Calculated properties

We ran B3LYP-D4/C-PCM on the intermediate in the aqueous cleavage of the Ti-O bond of TiF3-OSi(OH)3 (a cluster model of a silicate of Ti) by F⁻ (3 further explicit waters, etchant at 1 mol/L, a path on which the metal first binds the new group; at this point: with the bond whole and a new group other than water on the metal) and found that its distance between the central Ti and the leaving O is 2.411 Å.

We ran r2SCAN on HSE06 geometries on Re_Ga in wurtzite gallium nitride (P6₃mc, no. 186) (charge +3, spin 1/2, about Cs symmetry) and found that its net spin magnetization summed over all Ga sites is 0.11 electrons, its net spin magnetization summed over all N sites is 0.26 electrons and its net spin magnetization summed over all Re sites is 0.63 electrons.

We ran rev-vdW-DF2//r2SCAN+rVV10 on the etch reaction CuCl(s) + H2O(g) → Cu(OH)(g) + HCl(g) of bulk CuCl (F-43m) (remark: only r2SCAN+rVV10 has a lab check's verdict) and found that its total reaction energy per atom removed is 3.36 eV.

When a surface Ti atom (bonded to 7 Si, and to S of the adsorbate; 0.1 Å below the adsorbate-free surface's top heavy atom) beside adsorbed atomic S on clean C54 TiSi₂(001) surface (coverage 0.64 per nm²) is calculated with RPBE ΔSCF on r2SCAN+rVV10 geometries (remark: its lab check passed, but had no case like this; the thin slab distorts; the surface is metastable, as it has a lower form; its calibration, in a metal, may not carry over), the BE(Ti 2p3/2) relative to the Fermi edge with single-line experimental calibration is 453.86 eV.

We ran PBEsol ΔSCF on r2SCAN+rVV10 geometries on a surface Zn atom (bonded to 3 S, and to Cl of the adsorbate; level with the adsorbate-free surface's top heavy atom) beside reacted SiCl4 (split into Cl3Si (on S and Zn) and Cl (on Zn)) on bare zinc-blende ZnS(110) (coverage 0.82 per nm²) (remark: its lab check passed, but had no case like this; other products may be lower) and found that its zinc 2p3/2 core-electron binding energy shift (ΔCEBE) from the same level in the substrate is 0.00 eV.

We ran r²SCAN on Si_Zr-Fᵢ in monoclinic zirconia (charge -1, C1 symmetry, local vibrational mode: the 4th highest of 4) (remark: its lab check passed, but had no case like this) and found that its harmonic wavenumber is 911 cm^-1, its ω_harm (defect ²⁸Si → ³⁰Si) is 906 cm^-1 and its harmonic vibrational frequency with ¹⁸O substituted for ¹⁶O at an O site 1.62 Å from the defect Si atom is 879 cm^-1.

We ran r2SCAN+rVV10//rev-vdW-DF2 on CH₃C(CH₂)O(a) → CH₃C(CH)O(a) + H(a) on the W(110) facet (remark: the same calculation in rev-vdW-DF2 missed its lab check) and found that its E_a from the adsorbed reactant is 0.41 eV.

We ran r²SCAN on an In atom (bonded to 6 O; 3.47 Å from the defect) at interstitial H (charge -1; as a hydroxyl; nearest metals Ga at 2.6 Å, In at 2.7 Å, In at 2.8 Å, In at 3.0 Å and In at 3.4 Å) in a-InGaZnO (In:Ga:Zn = 3:2:1) (remark: such values missed their lab check, which had only other elements; a learned potential made the glass; it may ionize in a larger cell; metals trap two of the electrons, and in HSE06 such forms are almost never as stable as charge +1) and found that its C_Q (e²qQ/h) of ¹¹⁵In is -231 MHz and its asymmetry parameter of the nuclear quadrupole interaction is 0.69.